Calculated properties

Within transition-state theory on r2SCAN+rVV10, a single S adatom on Al(110) (remark: this method missed its lab check on barriers; a lower route may have been missed) is found to have a hop frequency per pathway in the easiest direction at 25 °C of 53000 s⁻¹, a hop frequency per pathway in the easiest direction at 100 °C of 2e+06 s⁻¹, a hop frequency per pathway in the easiest direction at 250 °C of 1.3e+08 s⁻¹ and a hop frequency per pathway in the easiest direction at 400 °C of 1.3e+09 s⁻¹.